First-principles data

When gaseous CoH(chd)⁻ (quartet, anion of: (1,3-cyclohexadiene)hydridocobalt) is calculated with ωB97M-V//ωB97X-D3(BJ) (remark: the doublet is spin-contaminated, so the true gap may differ much; a ground state's spin is unsure), the electronic spin-state splitting E_doublet − E_quartet is 0.11 eV.

We ran r2SCAN ΔSCF on r2SCAN+rVV10 geometries on an O atom (bonded to C, and to Ge of the surface) of intact adsorbed acetic acid on clean Ge(100)-p(2×2) with buckled dimers (at a coverage of 0.78/nm²) (remark: less sure, as electrons probably drifted into a level that the hole pulls down) and found that its O 1s BE (vs. E_vac of the adsorbate-free surface, one-point calibration to experiment) is 538.12 eV.

We ran transition-state theory on r2SCAN+rVV10 on the reaction [C2H3O2]* + WF6 → F* + [C2H3O2]WF5* at a full inhibitor layer of acetic acid (bound by AcOH + OH* → C2H3O2* + H2O; 5.4 per nm²), less one molecule per cell, on a-Al2O3 (7.2 OH/nm²) (1.11 nm² supercell, gas pressure 10 Pa) (remark: not checked against measurements; one patch of a glass that a learned potential made; the reference layer relaxed to a lower form; the slab has a lower form; with estimated vibrations) and found that its log10 A (s⁻¹), reaction from the adsorbed state, 400 °C is 11.0 and its lg(k/s⁻¹) for the reaction starting from the adsorbed state, 400 °C is 6.1.

We ran HSE06 on r2SCAN geometries on an In atom (bonded to 5 O; 2.87 Å from the defect) at interstitial H (charge +1; as a hydroxyl; nearest metals In at 2.5 Å, In at 2.7 Å, In at 2.7 Å, In at 2.9 Å and Ga at 2.9 Å) in amorphous In-Ga-Zn oxide (In:Ga:Zn = 3:2:1) (remark: such values missed their lab check, which had only other elements; a learned potential made the glass) and found that its QCC C_Q for In-115 is -297 MHz.

We ran r2SCAN-D4//ωB97X-D3(BJ) on the gas-phase dissociative ionization e⁻ + TiCl3(OtBu) → TiCl3 + OtBu⁺ (rearranged) + 2 e⁻ (remark: not checked against measurements) and found that its E_th (thermochemical, 0 K) is 10.29 eV.

We ran r2SCAN-D4//ωB97X-D3(BJ) on the electron-induced heterolytic dissociation SiCl(NH3) → SiCl⁻ + NH3⁺ in the gas phase (remark: not checked against measurements) and found that its E_th (thermochemical, 0 K) is 9.52 eV.

We ran rev-vdW-DF2 on NH adsorbed on the Si-terminated NiSi2(111) surface (remark: this method missed its lab check) and found that its formation energy relative to NH3(g) and H2(g) is 0.39 eV.

We ran optB86b-vdW on r2SCAN geometries on W migration by the vacancy mechanism in Nb2N (P-31m) (on Nb's site, paired with a vacancy of Nb, rich limits set by the pure elements or spontaneous vacancies, ignoring other compounds) (remark: the same calculation in r2SCAN missed its lab check; diffusion in real samples may be far faster) and found that its Nb-rich activation energy for diffusion via equilibrium vacancies is 6.47 eV and its N-rich activation energy for diffusion via equilibrium vacancies is 4.90 eV.

We ran r2SCAN on r2SCAN+rVV10 geometries on an O atom (bonded to 2 Si of the surface) of reacted O3 (split into O (on Si) and O2 (on N and Si)) on clean β-Si3N4(0001) surface (at a coverage of 0.67/nm²) (remark: the surface is metastable, as it has a lower form; other products may be lower) and found that its initial-state Bader charge of O (no core hole) is -1.61 e, its Bader charge of O with the core hole (hole charge included) is -0.92 e and its adsorbate Bader electron gain in the core-hole state (overstates charge transfer) is 0.31.

We ran PBEsol ΔSCF on r2SCAN+rVV10 geometries on a surface Ga atom (bonded to 3 O, and to N of the adsorbate; 1.0 Å below the adsorbate-free surface's top heavy atom) beside reacted Zr(NMe2)4 (turned into C8H25N4Zr (with H from the slab, on Ga and O)) on a-InGaZnO4 (6.9 OH/nm²) (at a coverage of 0.86/nm²) (remark: its lab check passed, but had no case like this; one small patch, and a learned potential made the glass; the surface is metastable, as it has a lower form; other products may be lower) and found that its Ga 2p3/2 CLS relative to the substrate component is 0.19 eV.

When the aqueous cleavage of the Si-Si bond of Si(OSiH3)3-SiH3 (a cluster model of silicon under its native oxide) by HF (explicit solvation by 3 further H2O, 1 mol dm⁻³ etchant, by an associative mechanism) is calculated with PBE0-D3(BJ)/SMD//B3LYP-D4 (remark: this method missed its lab check), the effective activation Gibbs energy at 25 °C (maximum rise above the lowest preceding minimum, reactants included) is 104.9 kJ/mol and the log10 of the per-bond transition state theory rate in s⁻¹ at 25 °C in 1 M etchant is -5.6.

When Co migration by the vacancy mechanism in Ta2N (P-31m) (on Ta's site, paired with a vacancy of Ta) is calculated with PBEsol on r2SCAN geometries (remark: the same calculation in r2SCAN missed its lab check; a lower path may be missing), the activation energy of diffusion at a fixed vacancy concentration is 2.71 eV.

When the aqueous equilibrium [Fe(H2O)6]³⁺ + C2H3N3 ⇌ [Fe(C2H3N3)(H2O)5]³⁺ + H2O (ligand, in any protonation state: 1,2,3-triazole) is calculated with PBE0-D3(BJ)/SMD//B3LYP-D4 with no outer waters (remark: the same calculation in ωB97M-V/SMD missed its lab check; the method's mean absolute error on like measurements is 8.8 log units), the binding constant expressed as log10 K at 25 °C is 2.1.

We ran r2SCAN-D4//ωB97X-D3(BJ) on gaseous Mo(CH3N(CH3)NH)Cl3 (remark: the singlet is spin-contaminated, so the true gap may be twice this) and found that its singlet–triplet gap (E_S − E_T) is 41.0 kJ/mol.

We ran RPBE//r2SCAN+rVV10 on the reaction SnCl4(g) → SnCl3* + Cl* (dissociative adsorption) at two neighbouring rebonded atoms at a step's foot (bare Si and bare Si) on otherwise H-covered Si(001)-(2×1) with SB steps (rebonded) (4.73 nm² surface cell) (remark: not checked against measurements) and found that its E_rxn (product vs. separated reactants) is -2.56 eV.

We ran RPBE ΔSCF on r2SCAN+rVV10 geometries on a surface Ni atom (bonded to 6 Al and 4 Ni, and to Cl of the adsorbate; 0.1 Å below the adsorbate-free surface's top heavy atom) beside reacted SiMe2Cl2 (split into C2H6ClSi (on Al and Ni) and Cl (on Al and Ni)) on bare NiAl(110) surface (at a coverage of 1.08/nm²) (remark: its lab check passed, but had no case like this; other products may be lower) and found that its binding energy of the Ni 2p3/2 photoemission line (zero at the Fermi level, calibrated using one measured line) is 852.50 eV and its Ni 2p3/2 CLS relative to the substrate component is -0.38 eV.

We ran CCSD(T)//ωB97X-D3(BJ) on dissociative electron capture by gaseous PBr3 to give PBr2 + Br⁻ (remark: not checked against measurements) and found that its E_th (thermochemical, 0 K) is -0.75 eV.

When a Pca2_1 HfO2(001) ferroelectric capacitor with CoAl(110) top and bottom electrodes in short circuit (8 cation monolayers, single-domain state, abrupt contacts to CsCl-type CoAl strained onto the film, P defined relative to centrosymmetric cubic fluorite) is calculated with r2SCAN+rVV10 (remark: not checked against measurements; the electrode is strained by up to 7.3%), the through-thickness electric field in the film (positive along P, negative against it) is 5.4 MV/cm.

When the gas-phase oxidative-addition pathway from PtCl2(CO)2 + H2 to PtH2Cl2(CO)2 is calculated with ωB97X-D3(BJ), the Hirshfeld partial charge on the Pt atom of the first reactant is 0.33 e, the reacting H–H bond distance in reactant 2 is 0.76 Å and the Mayer bond order of the reacting H–H bond in the second reactant is 1.00.

When the reaction O-H* + RuCp2 → O-Ru(C5H5)* + CpH (RuCp2 = bis(cyclopentadienyl)ruthenium) at a full inhibitor layer of (dimethylamino)trimethylsilane (bound by SiMe3(NMe2) + H* → SiC3H9* + C2H7N; 2.8 per nm²) on a-SiO2 (4.1 OH/nm²) (1.45 nm² supercell) is calculated with ωB97M-V//r2SCAN+rVV10 (remark: not checked against measurements; one patch of a glass that a learned potential made; the slab has a lower form), the E_TS relative to the separated reactants is 3.40 eV, the ΔE‡ (from the adsorbed state) is 4.04 eV, the ΔE_TS, inhibited minus uninhibited surface, each at its best site is 2.59 eV, the reaction energy with the products still adsorbed, referenced to the separated reactants is 2.49 eV and the reaction energy to the fully separated products, referenced to the separated reactants is 2.10 eV.

When a 5-atom Mo cluster on bare θ-TaN(0001), ending in Ta (lowest heaped or upright form) is calculated with PBEsol, the shortest Mo-Mo internuclear distance in the cluster is 2.28 Å, the minimum distance to surface Ta atoms is 2.54 Å, the Bader net charge on the supported cluster (positive = electron-deficient) is -0.87 e, the net Hirshfeld spin moment of the cluster is 0.0 Bohr magnetons and the binding energy of the cluster to the surface, relative to the free cluster in the same frozen geometry (positive if bound) is 16.79 eV.

When an O atom (neighbours Ga at 1.90 Å (which has 4 O), Ga at 1.90 Å (4 O), Ga at 2.04 Å (4 O); 2.67 Å from the defect) at an O vacancy holding one H (charge -1; as H on metal; the missing O was bonded to 2 Ga and 1 Zn; nearest metals In at 1.8 Å, Zn at 2.1 Å, Ga at 2.7 Å, In at 3.0 Å and Ga at 3.1 Å) in non-crystalline In–Ga–Zn oxide with [In]:[Ga]:[Zn] = 1:1:2 is calculated with r2SCAN ΔSCF (remark: not checked against measurements; a learned potential made the glass; it may ionize in a larger cell; metals trap two of the electrons, and in HSE06 such forms are almost never as stable as charge +1; without the cell's charged background, about 0.2 eV higher per unit of positive charge), the O 1s BE shift vs. mean O BE of the defect-free film is 0.40 eV.

When DB_As + F (As back-bonded to 2 Ga and 1 In) near the Al2O3/In0.5Ga0.5As(110) interface (0.6 Å deep in In0.5Ga0.5As, from interface 1 at its top (110) face bordering Al2O3) is calculated with HISS (remark: one site in one model; a metastable level in HSE06; a lower structure may be missing; the passivant doesn't stay bonded at the defect; the defect moves or rebonds away from this site; the same calculation in HSE06 missed its lab check), the ε(0/-1) − E_VBM, In0.5Ga0.5As is 0.09 eV and the ε(-1/-2) − E_VBM, In0.5Ga0.5As is 0.11 eV.

When the gas-phase dissociation SiH(OEt) → SiH + OEt is calculated with r2SCAN-D4//ωB97X-D3(BJ) (remark: not checked against measurements; a structure keeps a stray imaginary mode), the BDE at 0 K is 4.39 eV.